At the r²SCAN ΔSCF level, an In atom (with a share of the trapped electrons; neighbours O at 2.10, 2.11, 2.13 and 2.54 Å; nearest metal In at 2.98 Å; 1.7 Å from the defect) at an O vacancy (charge 0; the missing O was bonded to 4 In; nearest metals In at 1.7 Å, In at 1.9 Å, In at 2.4 Å, In at 2.7 Å and In at 3.6 Å) in non-crystalline In–Ga–Zn oxide with [In]:[Ga]:[Zn] = 2:1:1 (remark: not checked against measurements; a learned potential made the glass) shows an In 3d core-level binding energy shift relative to the In average in the defect-free film of -0.36 eV.
According to r²SCAN+rVV10, initially bare amorphous InGaZnO4, after adsorbing 0.9 HCl per nm² (1.16 nm² cell) (remark: from a provisional projection; one patch of a glass that a learned potential made) has a mean ICOHP of the intact Zn–O back bonds before modification, for surface Zn bonded to 1 Cl of the added atoms of -2.17 eV and a mean ICOHP of remaining zinc–oxygen back bonds after the modification at surface Zn attached to 1 added Cl of -1.75 eV.
At the optB88-vdW//r²SCAN+rVV10 level, the reaction [C4H11O2Si]* + Ru(tmm)(CO)3 → [C4H11O2Si]Ru(tmm)(CO)2* + CO (Ru(tmm)(CO)3 = tricarbonyl(trimethylenemethane)ruthenium) at a full inhibitor layer of butyltrihydroxysilane (bound by Si(nBu)(OH)3 + H* → SiC4H11O2* + H2O; 2.8 per nm²) on amorphous SiO2 surface bearing 4.1 OH groups per nm² (surface cell area 1.45 nm²) (remark: not checked against measurements; one patch of a glass that a learned potential made; the separated products may be too high; the slab has a lower form) shows a reaction energy between isolated reactants and isolated products of 0.70 eV.
According to r²SCAN+rVV10//rev-vdW-DF2, the reaction CoH(PF3)4(g) + SiH3CH3(g) → CoSi(s) + 4 PF3(g) + 3/2 H2(g) + CH4(g) (remark: this method missed its lab check, putting depositions too far uphill) has a ΔE_elec of reaction of 1.39 eV, a Gibbs free energy change at 200 °C for gaseous reactants and products each at 1 bar of -1.93 eV, a Gibbs free energy change at 300 °C for gaseous reactants and products each at 1 bar of -2.57 eV and a Gibbs free energy change at 400 °C for gaseous reactants and products each at 1 bar of -3.19 eV.
According to rev-vdW-DF2, Zr(OiPr)4 adsorbed on bare Cu(111) (molecular adsorbate, areal density 0.67 nm⁻²) (remark: the same calculation in r2SCAN+rVV10 missed its lab check; counts from the monomer, though the vapour can be largely dimers) has an adsorption energy, negative when adsorption is favourable of -1.47 eV.
According to rev-vdW-DF2, the band of the Si-F stretch of F bonded to Si (one mode per cell) on Si(111), with one F on each top Si atom (1.2 nm² cell) (remark: not checked against measurements; an idealized termination) has a surface-normal component of the infrared intensity per cell of 220 km/mol.
According to r²SCAN+rVV10, the reaction Cl(g) → Cl(surface) on initially bare Mo(110), after adsorbing 3.6 Cl per nm² (0.84 nm² cell) (remark: this method missed its lab check) has a mean ΔE_rxn from zero up to this coverage of -4.60 eV.
According to HSE06 on r²SCAN+rVV10 geometries, Ba-doped antipolar orthorhombic Pbca HfO2 with 9.38% Ba on the cation sites and 4.69% charge-compensating O vacancies on the O sites (fully relaxed Hf29Ba3O61 supercell, one special quasi-random structure) (remark: not checked against measurements; a more distorted form of the stress-free polar phase is lower) has an energy difference from the polar Pca2_1 phase, E − E(Pca2_1) of -38.6 meV per formula unit.
At the transition-state theory with Eckart tunneling on PBE0-D3(BJ)//ωB97X-D3(BJ) level, the gas-phase reaction RuO4 + B(OH)(OSiH3)2 → RuO3(OB(OSiH3)2)(OH) (second reactant: a molecular model of boron's hydroxyl; surface modeled: silica) (remark: not checked against measurements) shows a log10 rate constant (cm3 molecule-1 s-1, 100 °C, high-P limit) of -30.9, a log10 rate constant (cm3 molecule-1 s-1, 200 °C, high-P limit) of -27.5, a log10 rate constant (cm3 molecule-1 s-1, 300 °C, high-P limit) of -25.2 and a log10 rate constant (cm3 molecule-1 s-1, 400 °C, high-P limit) of -23.6.
At the BEEF-vdW on rev-vdW-DF2 geometries level, an ordered monolayer of the thiol C12H26S (R-SH → RS* + H*, R = dodecyl, H* on a surface anion) on adsorbate-free monoclinic HfO2(-111) surface (coverage 4.58 molecules nm⁻², 2 per surface cell) (remark: not checked against measurements; protons moved, so the layer isn't quite the equation's product) shows a SAM formation energy per molecule vs the unfunctionalized surface and gas-phase precursor (negative if exothermic) of -1.28 eV.
According to hybrid DFT (HSE06), the Mo_{Al} defect in alpha-aluminum oxide in R-3c has a zero-phonon line for electron capture in charge state +1 of 4.69 eV, a Franck–Condon shift for electron capture at charge +1 of 1.11 eV, an avg. phonon energy (e⁻ capture at q = +1) of 99 meV, a lower bound on the Huang–Rhys factor S for electron capture in charge state +1 of 11.3, a classical energy barrier to non-radiative electron capture by the defect in charge state +1 of 2.87 eV and a peak photon energy emitted if electron capture by the +1 charge state is radiative of 3.57 eV.
At the ωB97M-V/SMD//B3LYP-D4 with 12 explicit outer waters level, the aqueous complexation reaction [Co(H2O)6]2+ + C2H4N4 = [Co(C2H4N4)(H2O)5]2+ + H2O (ligand, in any protonation state: 3-amino-1,2,4-triazole) (remark: this method missed its lab check; the method's mean absolute error on like measurements is 1.8 log units) shows a lg K for complex formation at 25 °C of 4.8 and a standard reaction free energy ΔG° at 25 °C of -27.6 kJ/mol.
According to DFT (PBEsol), perovskite SrSnO3 ((110) film at -2% biaxial strain, space group Pnma, pseudocubic axes a ≤ b) (remark: the same calculation in r2SCAN+rVV10 missed its lab check; r2SCAN+rVV10 missed a lab check of how strain shifts anatase's soft mode) has a polar soft-mode frequency ωSM along a of 213 cm-1, a soft-mode frequency (E ∥ b) of 213 cm-1, a frequency of the soft mode polarized along c of 153 cm-1, a soft-mode fraction of the ionic dielectric constant along a of 0.14, a b-axis soft-mode contribution normalized to the b-axis ionic dielectric constant of 0.14 and a soft-mode fraction of the ionic dielectric constant along c of 0.29.
At the DFT (r2SCAN) level, an O atom (bonded to 1 Ga and 3 Zn; 2.99 Å from the defect) at an O vacancy (charge 0; the missing O was bonded to 1 Ga and 3 Zn; nearest metals Ga at 1.6 Å, Zn at 1.6 Å, Zn at 1.9 Å, Zn at 2.5 Å and Zn at 3.3 Å) in amorphous In-Ga-Zn oxide (In:Ga:Zn = 1:3:6) (remark: such values missed their lab check; a learned potential made the glass) shows a ¹⁷O quadrupolar coupling constant C_Q of 3.73 MHz and an EFG asymmetry parameter η of 0.39.
According to HSE06 + transition-state theory with r²SCAN prefactors, an O vacancy in amorphous In-Ga-Zn oxide (In:Ga:Zn = 2:1:3) (162-atom sample no. 1) (remark: a learned potential made the glass; not checked against measurements; corrected for the glass's own relaxation) has a lg(D / cm² s⁻¹) at 100 °C for q = +2 of -25.7, a lg(D / cm² s⁻¹) at 200 °C for q = +2 of -20.6, a lg(D / cm² s⁻¹) at 300 °C for q = +2 of -17.3 and a lg(D / cm² s⁻¹) at 400 °C for q = +2 of -15.0.
According to r²SCAN+rVV10, EtOH adsorbed on bare NiSi(010), in the setting Pnma, whose b is the shortest axis (molecular adsorbate, areal density 0.89 nm⁻²) (remark: the thin slab distorts; the surface is metastable, as it has a lower form) has a net Bader charge of the adsorbate of -0.15 e and a Φ(with adsorbate) − Φ(without adsorbate) of -0.85 eV.
According to r²SCAN+rVV10//rev-vdW-DF2, the reaction Mo(HI)NI2* → MoNI2* + HI* on Mo/N-terminated β-Mo2N(001) (remark: the same calculation in rev-vdW-DF2 missed its lab check; a lower path, on which other bonds change too, may exist; only an estimate, as no saddle converged) has an ETS − EIS, with the adsorbed reactant as initial state of 0.76 eV.
According to DFT (r2SCAN), an In atom (bonded to 6 O; 2.61 Å from the defect) at interstitial H (charge -1; as a hydroxyl; nearest metals Zn at 2.4 Å, In at 2.6 Å, In at 2.8 Å, In at 2.9 Å and In at 3.1 Å) in non-crystalline In–Ga–Zn oxide with [In]:[Ga]:[Zn] = 5:1:6 (remark: such values missed their lab check, which had only other elements; a learned potential made the glass; metals trap two of the electrons, and in HSE06 such forms are almost never as stable as charge +1; includes a lasting rearrangement of the glass) has a ¹¹⁵In quadrupolar coupling constant C_Q of -256 MHz and an EFG asymmetry parameter η of 0.54.
At the DFT (r2SCAN) level, fcc Al symmetric tilt Σ5 (310)/[001] GB with Si solute (replacing Al at the most compressed boundary site, coverage of one solute atom per 1.01 nm²) (remark: this method missed its lab check) shows an E_seg relative to a substitutional site in bulk Al (negative if bound) of -0.04 eV.
At the transition-state theory on r²SCAN-D4//PBE0-D3(BJ) level, the gas-phase reaction HfBr4 + NH3 → HfBr3(NH2) + HBr (remark: not checked against measurements; the saddle lies below the separated products; the barrier from the reactants' complex may be much higher) shows a log10 of the pseudo-first-order rate coefficient (s⁻¹) at 200 °C under 100 Pa of the co-reactant of -3.9, a log10 of the pseudo-first-order rate coefficient (s⁻¹) at 300 °C under 100 Pa of the co-reactant of -2.6 and a log10 of the pseudo-first-order rate coefficient (s⁻¹) at 400 °C under 100 Pa of the co-reactant of -1.7.
At the transition-state theory with Eckart tunneling on ωB97M-V//ωB97X-D3(BJ) level, the gas-phase reaction between SiH3CH3 and SiH2 yielding the insertion product CH3SiH2SiH3 (remark: this method missed its lab check on rates; in ωB97M-V at 300 °C it's limited by collisions, so only an upper bound; overstated, as the saddle lies below the reactants; may be far slower at low pressure) shows a log10 rate constant (cm3 molecule-1 s-1, 100 °C, high-P limit) of -9.3, a log10 rate constant (cm3 molecule-1 s-1, 200 °C, high-P limit) of -9.2, a log10 rate constant (cm3 molecule-1 s-1, 300 °C, high-P limit) of -9.3 and a log10 rate constant (cm3 molecule-1 s-1, 400 °C, high-P limit) of -9.4.
At the RPBE//rev-vdW-DF2 level, the reaction Rh(cod)(Cp)* + O* → Rh(cyclo[CCHCHCHCH])(cod)* + OH* on Rh(111) precovered with 7.6 O per nm² (1.57 nm² cell, cod: 1,5-cyclooctadiene) (remark: the layer rearranges into a higher form than its reference, and a lower one may exist; the search may have missed a lower arrangement of the layer; the clean surface's cell may differ in width) shows a ΔΔE_TS (covered − clean, each vs. gas phase) of 0.59 eV.
According to r²SCAN+rVV10, the reaction Hf(NMe2)4 → Hf(NMe2)3* + NMe2* (Hf(NMe2)4 = tetrakis(dimethylamido)hafnium) at a full inhibitor layer of 1,3-dimethylimidazol-2-ylidene (bound by IMe → C5H7N2* + ½ H2; 3.4 per nm²) on bare W(110) (1.48 nm² cell) has an interatomic distance between the reacting hafnium and nitrogen atoms at the transition state of 2.73 Å and an interatomic distance between the reacting nitrogen and tungsten atoms at the transition state of 2.32 Å.
At the r²SCAN-D4/SMD//B3LYP-D4 level, H2O2-mediated oxidation of the SiGe model compound GeH(SiH3)F–H at the Ge–H bond in water (multistep oxidation in 1 M etchant with 3 extra explicit solvent waters) (remark: this method missed its lab check; the change with temperature is unreliable; ωB97M-V's barriers for Ge and SiGe are far above those from measured etch rates) shows a log10(k_Eyring/s⁻¹) per bond at 80 °C with 1 mol/L etchant of -2.8.